Computed values

With r²SCAN on r²SCAN+rVV10 geometries, we obtain for a surface N atom (bonded to H and Si, and to O of the adsorbate; 0.5 Å below the adsorbate-free surface's top heavy atom) beside reacted O2 (split into O (on N) and O (on Si)) on amorphous Si3N4 with 4.3 NH2 and 4.3 NH per nm² (coverage 0.86 per nm²) (remark: one small patch, and a learned potential made the glass; the surface is metastable, as it has a lower form; other products may be lower; less sure, as electrons probably drifted into a level that the hole pulls down) a q_Bader(N) with the core hole (hole charge included) of -0.86 e. Calculations on a surface O atom (bonded to Si, and to C of the adsorbate; 0.4 Å below the adsorbate-free surface's top heavy atom) beside reacted CF2 (inserted into a surface Si-O bond) on amorphous SiO₂ surface at a coverage of 4.1 OH per nm² (coverage 0.69 per nm²) with PBEsol ΔSCF on r²SCAN+rVV10 geometries (remark: its lab check passed, but had no case like this; one small patch, and a learned potential made the glass; the surface is metastable, as it has a lower form; other products may be lower) yield an O 1s core ionization energy (relative to the vacuum level of the surface with no adsorbate, calibrated using one experimental peak) of 538.72 eV and an oxygen 1s core-electron binding energy shift (ΔCEBE) from the same level in the substrate of 0.56 eV. With PBEsol on HSE06 geometries, we obtain for a pair made of a nitrogen vacancy defect and the hydrogen interstitial in wurtzite aluminium nitride (charge +1, spin 1/2, about C1 symmetry, nucleus: N with 4 Al at 1.85 to 1.90 Å, 1.85 Å from the atom with the most spin, mean of 2 alike) (remark: this charge is never the stable one) an a_iso(¹⁴N) of 13.6 MHz, an axial part b of the ¹⁴N hyperfine interaction (A∥ = a_iso + 2b) of 1.82 MHz and a N↑ − N↓ in the atom's Voronoi cell of 0.041 electrons. With harmonic transition-state theory on r²SCAN+rVV10//rev-vdW-DF2, we obtain for the reaction Ir(CH2CHCHCH2)(Cp)* → Ir(CH2CHCCH2)(Cp)* + H* on Ir(211) (remark: the same calculation in rev-vdW-DF2 missed its lab check on barriers; the barrier may be far too high, as the path may not begin at the reactant's lowest pose) a log10 kf(200 °C) in s⁻¹ of 7.4, a log10 kf(300 °C) in s⁻¹ of 8.5, a log10 kf(400 °C) in s⁻¹ of 9.2, a log10 of the reverse reaction rate per site in s⁻¹ at unit coverages and 300 °C of -4.3 and a log10 γ at 300 °C, γ = reaction probability per gas-surface collision of 0.0. With DFT (LDA), we obtain for a rutile TiO₂/HfO₂ (100) superlattice (1 and 3 cation planes in turn, stress-free, space group P2, the ideal rutile cell's axes) (remark: not checked against measurements) a unit-cell edge length a of 4.729 Å, a cell parameter along the b axis of 4.727 Å, a unit-cell dimension c of 3.156 Å, a volume per formula unit of 35.27 Å^3 and a maximum lattice angle deviation from 90° of 0.8 °. With HSE06 on r²SCAN geometries, we obtain for a Ga atom (bonded to 5 O; 3.99 Å from the defect) at an O vacancy holding one H (charge -1; as H on metal; the missing O was bonded to 3 In and 1 Zn; nearest metals Zn at 1.7 Å, In at 2.0 Å, In at 2.3 Å, In at 2.3 Å and Zn at 3.0 Å) in amorphous-phase InGaZnO₄ (remark: such values missed their lab check; a learned potential made the glass; it may ionize in a larger cell; metals trap two of the electrons, and in HSE06 such forms are almost never as stable as charge +1) a nuclear quadrupole coupling constant C_Q of ⁷¹Ga of 11.8 MHz. With LC-ωPBE-D3(BJ)/SMD//B3LYP-D4 with no outer waters, we obtain for the aqueous conversion of [In(C6H4NO2)(H2O)4]²⁺ (octahedral, singlet, ligand bound by 1 carboxyl O and 1 ring N) to [In(C6H5NO2)(OH)(H2O)4]²⁺ (octahedral, singlet, ligand bound by 1 carboxyl O, protonated at ring N) (balanced by liquid water; ligand, in any protonation state: picolinate) (remark: not checked against measurements) a Gibbs energy change under standard-state conditions at 25 °C of 32.9 kJ/mol. With DFT (r2SCAN), we obtain for boron on the germanium site in zinc-blende Ge₀.₅Si₀.₅ (space group F-43m, no. 216) (ordered model, charge -1) a B off-site displacement Δr of 0.01 Å.